{"compound": "the reactant complex of the gas-phase ligand exchange Hf(CH3O)(CH3)3 + Al(CH3)3 → Hf(CH3)4 + Al(CH3O)(CH3)2", "system": "singlet", "method": "ωB97X-D3(BJ)", "C–Al Mayer BO (additional inter-reactant bond)": 0.78, "Σq_Hirshfeld (atoms of reactant 1) [e]": -0.04}